Calculated properties

Task: estimate the DFT-PBE result for ScAlN2 (P4/mmm, No. 123).
Answer: atomic volume 10.2 Å³/atom

Task: estimate the DFT-r2SCAN result for Cs4BiNbCl12 (R-3m).
Answer: hole eff. mass (directional harmonic avg.) 2.890 m_0

Q: What does DFT-PBEsol give for PdIrSi (P-62m, No. 189)?
A: The atomic volume is 14.0 Å³/atom.

Task: estimate the DFT-PBE result for Ti2Ru3Al3 (P-4m2) (-1.6% biaxial strain in the (100) plane).
Answer: lattice constant c 8.025 Å, crystal density 6.872 g/cm3, mean distance to the closest neighbouring atom 2.651 Å, shortest Ti–neighbor distance in the first coordination shell 2.609 Å, longest Ti–neighbour distance in the first coordination sphere 2.939 Å and out-of-plane strain ε_⊥ for the (100) orientation 2.341 %

Task: estimate the MACE-MPA-0 (machine-learned potential) result for NbVN2 (Pmm2, No. 25).
Answer: atomic volume 9.9 Å³/atom

Task: estimate the GFN1-xTB (tight binding) result for AlB6N7 (Fmm2, No. 42) (under 1 GPa pressure).
Answer: hole eff. mass (directional harmonic avg.) 1.825 m_0

Q: What does DFT-PBEsol give for Au2CuSn3 (C2/m) (+2% uniaxial strain along [010])?
A: The longest Cu–neighbour distance in the first coordination sphere is 2.752 Å and the average transverse strain is -0.793 %.

Task: estimate the DFT-PBE result for open-framework Si (Si24).
Answer: longitudinal sound velocity v_l (polycrystalline) 8.148 km/s, speed of sound (shear waves, polycrystal) 4.729 km/s and elastic Debye temperature θ_D 556.9 K
Measurements on Si (Fd-3m) find a longitudinal speed of sound of 9.04 km/s and a transverse speed of sound of 5.32 km/s (298 K, quasi-isotropic). Measurements on Si (cubic, Fd-3m) find a Debye temperature of 645 K (single crystal).

Task: estimate the MACE-MPA-0 (machine-learned potential) result for Mn3Co6Ga2Sn (P-3m1, No. 164).
Answer: elastic modulus C44 72.62 GPa

Q: What does DFT-PBEsol give for InGa3Al2N6 (Cm) (+2% uniaxial strain along [100])?
A: The hole eff. mass (directional harmonic avg.) is 0.514 m_0, the strain energy per atom is 3.592 meV per atom and the stress along the uniaxial loading direction (positive for tension) is 5.027 GPa.

Task: estimate the LAK result for Sc5InN6 (Cmmm, No. 65) (under biaxial strain of +1% in the (100) plane).
Answer: calculated energy gap 0.99 eV

Q: What does PET-OMAD-S+D3(BJ) (machine-learned potential) give for In2S3 (Cc, No. 9)?
A: The E_form is -0.64 eV per atom.
In experiments on In2S3 (I41/amd), the formation enthalpy is -82.8 kcal/mol, or -0.718 eV/atom (Knudsen mass spectrometry).

Task: estimate the DFT-PBEsol result for Fe2SnSi (P-6m2, No. 187).
Answer: magnetic moment 0.70 μB per atom

Q: What does PET-OMat-S (machine-learned potential) give for Ag2GaAlTe4 (I-4, No. 82)?
A: The elastic modulus C44 is 21.88 GPa.

Task: estimate the MACE-MPA-0 (machine-learned potential) result for Cd2MgN2 (I4/mmm, No. 139).
Answer: lowest Γ-point phonon frequency excluding acoustic modes (imaginary reported as negative) 63.31 cm⁻¹

Task: estimate the MACE-MPA-0 (machine-learned potential) result for Pd3Al7 (Im-3m, No. 229).
Answer: atomic volume 16.8 Å³/atom